Task: estimate the rev-vdW-DF2 result for an ordered monolayer of the thiol C4H10S (R-SH → RS* + ½ H2, R = butyl) on clean (110) facet of NiAl (2-molecule cell, 3.46 molecules/nm²).
Answer: number of gauche defects in the tails 0 per cell, avg. no. of bonds to substrate 3 per molecule, average adsorbate–substrate bond length d(S–Ni) 2.26 Å and average adsorbate–substrate bond length d(S–Al) 2.46 Å

Task: estimate the rev-vdW-DF2 result for an ordered monolayer of the carboxylic acid C5H10O2 (R-COOH → RCOO* + ½ H2, R = butyl) on bare WC(0001), ending in W (1-molecule cell, 4.55 molecules/nm²) (remark: a carboxylate has bent over, and binds through its carbon too).
Answer: number of gauche defects in the tails 0 per cell, avg. no. of bonds to substrate 5 per molecule, average adsorbate–substrate bond length d(O–W) 2.02 Å and average adsorbate–substrate bond length d(C–W) 2.49 Å

Q: What does rev-vdW-DF2 give for an ordered monolayer of the phosphonic acid C12H27O3P (R-PO(OH)2 → RPO3* + H2, R = dodecyl) on unmodified rhodium (111) (2-molecule cell, 4.6 molecules/nm²)?
A: The number of gauche defects in the tails is 0 per cell, the avg. no. of bonds to substrate is 3 per molecule and the average adsorbate–substrate bond length d(O–Rh) is 2.03 Å.

Task: estimate the rev-vdW-DF2 result for an ordered monolayer of the carboxylic acid C13H23F3O2 (R-COOH → RCOO* + ½ H2, R = 12,12,12-trifluorododecyl) on unmodified iridium (111) (1-molecule cell, 3.93 molecules/nm²).
Answer: number of gauche defects in the tails 0 per cell, avg. no. of bonds to substrate 2 per molecule and average adsorbate–substrate bond length d(O–Ir) 2.11 Å

Task: estimate the rev-vdW-DF2 result for an ordered monolayer of the phosphonic acid C18H39O3P (R-PO(OH)2 → RPO3H* + ½ H2, R = octadecyl) on clean (100) facet of TiN (1-molecule cell, 3.74 molecules/nm²).
Answer: number of gauche defects in the tails 0 per cell, avg. no. of bonds to substrate 2 per molecule and average adsorbate–substrate bond length d(O–Ti) 2.07 Å

Task: estimate the rev-vdW-DF2 result for an ordered monolayer of the carboxylic acid C5H10O2 (R-COOH → RCOO* + ½ H2, R = butyl) on unmodified nickel (111) (2-molecule cell, 5.5 molecules/nm²).
Answer: number of gauche defects in the tails 0 per cell, avg. no. of bonds to substrate 2 per molecule and average adsorbate–substrate bond length d(O–Ni) 1.94 Å

Q: What does rev-vdW-DF2 give for an ordered monolayer of the thiol C11H25NS (R-SH → RS* + H*, R = 11-aminoundecyl, H* on a surface anion) on uncovered (110) surface of SnO<sub>2</sub> with the rutile structure (2-molecule cell, 3.11 molecules/nm²) (remark: sensitive to the slab's thickness)?
A: The number of gauche defects in the tails is 0 per cell, the avg. no. of bonds to substrate is 1 per molecule and the average adsorbate–substrate bond length d(S–Sn) is 2.50 Å.

Q: What does rev-vdW-DF2 give for an ordered monolayer of the thiol C10H5F17S (R-SH → RS* + H*, R = 1H,1H,2H,2H-perfluorodecyl, H* on a surface anion) on uncovered (110) surface of GeO<sub>2</sub> with the rutile structure (2-molecule cell, 2.24 molecules/nm²) (remark: sensitive to the slab's thickness)?
A: The number of gauche defects in the tails is 0 per cell, the avg. no. of bonds to substrate is 1 per molecule and the average adsorbate–substrate bond length d(S–Ge) is 2.31 Å.

Q: What does rev-vdW-DF2 give for an ordered monolayer of the carboxylic acid C12H25NO2 (R-COOH → RCOO* + ½ H2, R = 11-aminoundecyl) on unmodified tantalum (110) (1-molecule cell, 4.35 molecules/nm²) (remark: a carboxylate has bent over, and binds through its carbon too)?
A: The number of gauche defects in the tails is 0 per cell, the avg. no. of bonds to substrate is 9 per molecule, the average adsorbate–substrate bond length d(O–Ta) is 2.32 Å and the average adsorbate–substrate bond length d(C–Ta) is 2.50 Å.

Task: estimate the rev-vdW-DF2 result for an ordered monolayer of the phosphonic acid C12H27O3P (R-PO(OH)2 → RPO3H* + ½ H2, R = dodecyl) on unmodified titanium (0001) (2-molecule cell, 3.85 molecules/nm²) (remark: r2SCAN+rVV10's magnetism here may be an artefact; a packing that reacted further is lower, so the layer may not last; without spin, though the layer may be magnetic).
Answer: number of gauche defects in the tails 0 per cell, avg. no. of bonds to substrate 4 per molecule and average adsorbate–substrate bond length d(O–Ti) 2.20 Å

Q: What does rev-vdW-DF2 give for an ordered monolayer of the carboxylic acid C13H23F3O2 (R-COOH → RCOO* + ½ H2, R = 12,12,12-trifluorododecyl) on unmodified platinum (111) (2-molecule cell, 4.28 molecules/nm²)?
A: The number of gauche defects in the tails is 0 per cell, the avg. no. of bonds to substrate is 2 per molecule and the average adsorbate–substrate bond length d(O–Pt) is 2.12 Å.

Task: estimate the rev-vdW-DF2 result for an ordered monolayer of the alkyne C10H18 (Ge-H* + R-C≡CH → Ge-CH=CHR*, R = octyl) on (111) face of Ge with one Ge–H bond per top-layer atom (1-molecule cell, 3.61 molecules/nm²).
Answer: number of gauche defects in the tails 0 per cell, avg. no. of bonds to substrate 1 per molecule and bond distance between the adsorbate C and the surface Ge 1.96 Å

Q: What does rev-vdW-DF2 give for an ordered monolayer of the thiol C8H18S (R-SH → RS* + ½ H2, R = octyl) on bare Al(111) (4.84 molecules per nm², 1 per cell)?
A: The number of gauche defects in the tails is 0 per cell, the avg. no. of bonds to substrate is 2 per molecule and the average adsorbate–substrate bond length d(S–Al) is 2.45 Å.

Task: estimate the rev-vdW-DF2 result for an ordered monolayer of the alcohol C8H18O (R-OH → RO* + H*, R = octyl, H* on a surface anion) on clean (10-10) facet of AlN (2-molecule cell, 4.32 molecules/nm²).
Answer: number of gauche defects in the tails 0 per cell, avg. no. of bonds to substrate 1 per molecule and average adsorbate–substrate bond length d(O–Al) 1.75 Å

Q: What does rev-vdW-DF2 give for an ordered monolayer of the carboxylic acid C5H10O2 (R-COOH → RCOO* + ½ H2, R = butyl) on bare CoSi2(111), ending in a Si-Co-Si trilayer (2-molecule cell, 3.28 molecules/nm²)?
A: The number of gauche defects in the tails is 0 per cell, the avg. no. of bonds to substrate is 2 per molecule, the average adsorbate–substrate bond length d(O–Si) is 1.83 Å and the bond distance between the adsorbate O and the surface Co is 1.99 Å.

Task: estimate the rev-vdW-DF2 result for an ordered monolayer of the phosphonic acid C18H39O3P (R-PO(OH)2 → RPO3H* + H*, R = octadecyl, H* on a surface anion) on uncovered (110) surface of TiO<sub>2</sub> with the rutile structure (2-molecule cell, 5.23 molecules/nm²) (remark: sensitive to the slab's thickness; not every molecule is bonded to the surface; protons moved, so the layer isn't quite the equation's product).
Answer: number of gauche defects in the tails 0 per cell, avg. no. of bonds to substrate 1 per molecule and average adsorbate–substrate bond length d(O–Ti) 2.08 Å

Task: estimate the rev-vdW-DF2 result for an ordered monolayer of the amine C12H27N (R-NH2 → RNH2*, R = dodecyl) on unmodified silver (111) (2-molecule cell, 3.97 molecules/nm²).
Answer: number of gauche defects in the tails 0 per cell, avg. no. of bonds to substrate 1 per molecule and average adsorbate–substrate bond length d(N–Ag) 2.48 Å

Q: What does rev-vdW-DF2 give for an ordered monolayer of the silanetriol C12H28O3Si (O-H* + R-Si(OH)3 → O-Si(OH)2R* + H2O, R = dodecyl) on hydroxylated monoclinic-phase HfO<sub>2</sub> (-111) bearing 2.3/nm² terminal OH and 2.3/nm² bridging OH (2-molecule cell, 4.58 molecules/nm²) (remark: the silanes aren't cross-linked)?
A: The number of gauche defects in the tails is 0 per cell, the avg. no. of bonds to substrate is 2.5 per molecule, the average adsorbate–substrate bond length d(Si–O) is 1.74 Å and the average adsorbate–substrate bond length d(O–Hf) is 2.21 Å.

Task: estimate the rev-vdW-DF2 result for an ordered monolayer of the aminosilane C15H35NOSi (O-H* + R-SiMe2(NMe2) → O-SiMe2R* + HNMe2, R = 11-hydroxyundecyl) on 4H-SiC(0001), with one OH on each top Si atom (2.04 molecules per nm², 1 per cell) (remark: on the hexagonally stacked one of this polytype's two terraces; the reference surface relaxed to a lower form).
Answer: number of gauche defects in the tails 0 per cell, avg. no. of bonds to substrate 1 per molecule and bond distance between the adsorbate Si and the surface O 1.68 Å

Q: What does rev-vdW-DF2 give for an ordered monolayer of the amine C12H27N (R-NH2 → RNH2*, R = dodecyl) on clean (110) facet of RuAl (2-molecule cell, 5.32 molecules/nm²) (remark: r2SCAN+rVV10's magnetism here may be an artefact)?
A: The number of gauche defects in the tails is 0 per cell, the avg. no. of bonds to substrate is 1 per molecule and the average adsorbate–substrate bond length d(N–Ru) is 2.27 Å.

Q: What does rev-vdW-DF2 give for an ordered monolayer of the amine C10H6F17N (R-NH2 → RNH2*, R = 1H,1H,2H,2H-perfluorodecyl) on unmodified gold (111) (1-molecule cell, 3.43 molecules/nm²) (remark: without the herringbone reconstruction)?
A: The number of gauche defects in the tails is 0 per cell, the avg. no. of bonds to substrate is 1 per molecule and the bond distance between the adsorbate N and the surface Au is 2.40 Å.

Task: estimate the rev-vdW-DF2 result for an ordered monolayer of the alcohol C18H38O (R-OH → RO* + H*, R = octadecyl, H* on a surface anion) on β-Ga<sub>2</sub>O<sub>3</sub>, clean (010) surface (1-molecule cell, 1.46 molecules/nm²) (remark: includes a rearrangement of the surface).
Answer: number of gauche defects in the tails 0 per cell, avg. no. of bonds to substrate 1 per molecule and bond distance between the adsorbate O and the surface Ga 1.83 Å

Task: estimate the rev-vdW-DF2 result for an ordered monolayer of the phosphonic acid C11H26NO3P (R-PO(OH)2 → RPO3H* + H*, R = 11-aminoundecyl, H* on a surface anion) on bare wurtzite ZnO(10-10) (2.39 molecules per nm², 2 per cell) (remark: protons moved, so the layer isn't quite the equation's product).
Answer: number of gauche defects in the tails 0 per cell, avg. no. of bonds to substrate 2 per molecule and average adsorbate–substrate bond length d(O–Zn) 1.94 Å

Q: What does rev-vdW-DF2 give for an ordered monolayer of the thiol C8H18S (R-SH → RS* + H*, R = octyl, H* on a surface anion) on bare hexagonal La<sub>2</sub>O<sub>3</sub>(0001) (2-molecule cell, 4.99 molecules/nm²) (remark: includes a rearrangement of the surface)?
A: The number of gauche defects in the tails is 0 per cell, the avg. no. of bonds to substrate is 3 per molecule and the average adsorbate–substrate bond length d(S–La) is 3.08 Å.